Calculated properties

AlY, thin film exposing the (001) face, about 11 Å thick, with Ga for the outermost Al; HSE06 hybrid DFT; calculated energy band gap: 0.00 eV
HfTi6Sn4 (R-3m); HISS; calculated energy band gap: 0.00 eV
AgCo2Ru (#156); r2SCAN+rVV10; calculated energy band gap: 0.00 eV
TaAuS3 (#63); OFR2; calculated energy band gap: 0.00 eV
CuLa3 (#123), (1 1 0) face, 10.3 Å film; optB88-vdW; calculated energy band gap: 0.00 eV
YbFe4Ge2 (P42/mnm); BEEF-vdW (remark: 4f levels left out); calculated energy band gap: 0.00 eV
NpLi3NaO5 (#8); HSE06 hybrid DFT; calculated energy band gap: 3.87 eV
Au6Ca2Sb, thin film exposing the (10-10) face, about 11 Å thick (on the ordered crystal's own axes), with Ag for the outermost Au; r2SCAN meta-GGA; calculated energy band gap: 0.00 eV
Al2CuNi3Hf2 (#156), (11-20) face, 10.2 Å film; HSE12s; calculated energy band gap: 0.00 eV
AlB2PAs2 (#44), (1 0 0) face, 5.3 Å film; SCAN; calculated energy band gap: 0.00 eV
FeTi2O5 (Cmcm), (001) surface, 20.0 Å film; HISS; calculated energy band gap: 3.02 eV
CoRuY2, thin film exposing the (110) face, about 7 Å thick, with Fe for the outermost Co; r2SCAN meta-GGA; calculated energy band gap: 0.00 eV
AuAsTe (P21/c), (110) surface, 8.4 Å film; r2SCAN meta-GGA; calculated energy band gap: 0.29 eV
ReRb2Cl6 (#225), (1 1 1) face, 23.0 Å film; HSEsol (remark: not the ground state); calculated energy band gap: 2.83 eV
MoScO2 (#166), (11-20) face, 4.5 Å film; HSE06 hybrid DFT (remark: doubtful: a missing or small moment may come from starting with too little spin, or none); calculated energy band gap: 0.00 eV
Al2ZnPt3Zr3, thin film exposing the (010) face, about 12 Å thick ({10-10} on the underlying hexagonal axes); HSE06 hybrid DFT; calculated energy band gap: 0.00 eV